DFT results

According to DFT (LDA), K2C4N4IBr (space group No. 12) has a mean electron mass of 1.27 m_e.

At the N12 level, Os2PO5 (space group No. 141) (remark: doubtful: it includes the strain energy of another functional's geometry) shows an energy of formation of -0.9 eV/atom.